{"compound": "AuPSe2", "space_group": "Pm", "method": "vdW-DF-cx", "calculated band gap [eV]": 0.00}